DFT results

r²SCAN run on Sc2CuSi3 [Fmmm, no. 69] finished: bulk modulus = 112 GPa
r²SCAN run on Ca3Ni4Ga4 [I-43m, no. 217] finished: bulk modulus = 87 GPa
r²SCAN run on BiMg2O2(PO4) [Cmcm, no. 63] finished: bulk modulus = 97 GPa
r²SCAN+rVV10 run on KNaSO4 [P3m1, no. 156] finished: bulk modulus = 44 GPa
r²SCAN run on Ba4GaO [Cmcm, no. 63] finished: bulk modulus = 15 GPa
r²SCAN run on Y2AuAl [Fm-3m, no. 225] finished: bulk modulus = 78 GPa
r²SCAN run on LaCuTe2 [P21/c, no. 14] finished: bulk modulus = 50 GPa
r²SCAN run on Ta3O7F [Cmmm, no. 65] finished: bulk modulus = 256 GPa
r²SCAN run on TmMn2 [P63/mmc, no. 194] finished: bulk modulus = 58 GPa
r²SCAN run on Mg2SnGeN4 [I-42m, no. 121] finished: bulk modulus = 152 GPa
r²SCAN run on AgCuAl2S4 [I-42m, no. 121] finished: bulk modulus = 81 GPa
r²SCAN+rVV10 run on KNbSe2 [P63/mmc, no. 194] finished: bulk modulus = 67 GPa
r²SCAN run on Ni3InH [Pm-3m, no. 221] finished: bulk modulus = 183 GPa
r²SCAN+rVV10 run on AsTeSe3 [P21/m, no. 11] finished: bulk modulus = 31 GPa
r²SCAN run on Sr4Nb3O10 [Pbca, no. 61] finished: bulk modulus = 159 GPa
r²SCAN+rVV10 run on LiNdOTe [P4/nmm] finished: bulk modulus = 62 GPa